## bare α-Al2O3(0001), reaction Al* + 3 CH3COOH(g) → Al vacancy holding 3 H + Al(CH3COO)3(g) at a top Al atom (originally bonded to 3 O), 1.37 nm² cell
HSE06-D3(BJ)//r²SCAN+rVV10 results
remark: r2SCAN+rVV10 missed its lab check on which materials etch
energy change of the overall reaction per etched atom: -2.06 eV